Q: What does HSE06 give for Ru2 Si1 V1 (P4/mmm) (remark: doubtful: it includes the strain energy of another functional's geometry)?
A: The energy of formation is -0.67 eV/atom.

Q: What does PET-OMat-S (machine-learned potential) give for In1 N3 Sc1 Y1 (Imm2) (-1.5% biaxial strain in the (001) plane)?
A: The volume is 12.9 Å³/atom.

Q: What does mBEEF give for Hf1 N3 Ru1 Zr1 (P3m1)?
A: The energy of formation is -1.13 eV/atom.

Task: estimate the PBEsol result for As1 Cu1 In2 Se2 (I-4m2) (-1.5% biaxial strain in the (001) plane).
Answer: volume 25.2 Å³/atom

Task: estimate the r2SCAN+rVV10 result for Hf3Ru2Pt (P4/mmm) (on the lattice of Hf3Ru2Ni).
Answer: density of states within about 0.2 eV of the Fermi level 0.608 states/eV per atom

Q: What does r²SCAN give for P1 Pt3 Y1 (I4mm)?
A: The resistivity times mean free path, ρλ (along c) is 20.68 10⁻¹⁶ Ω m².

Task: estimate the PET-OMat-S (machine-learned potential) result for In1 Li1 Pt1 Ti1 (F-43m).
Answer: volume 16.2 Å³/atom

Task: estimate the r²SCAN result for wurtzite aluminum antimonide (-1.5% biaxial strain in the (0001) plane).
Answer: energy relative to the unstrained cell 5.457 meV/atom and mean in-plane stress, positive in tension -2.023 GPa

Q: What does PBEsol give for Cl2 Li4 O1 (I4/mmm) (remark: without LO-TO splitting)?
A: The top optical phonon is 618 cm-1.

Task: estimate the r2SCAN+D3(BJ)-ATM result for thortveitite-type scandium disilicate (+1.5% biaxial strain in the (100) plane).
Answer: energy relative to the unstrained cell 4.238 meV/atom and mean in-plane stress, positive in tension 3.945 GPa

Q: What does r²SCAN give for Ag1 Au5 (Cmmm) (+1% uniaxial strain along [010])?
A: The longest distance from Ag to its first shell of neighbours is 2.932 Å and the mean transverse strain is -0.420 %.

Q: What does LDA give for Al3 Mn2 Os1 (P4/mmm) (remark: doubtful: it includes the strain energy of another functional's geometry)?
A: The energy of formation is -0.22 eV/atom.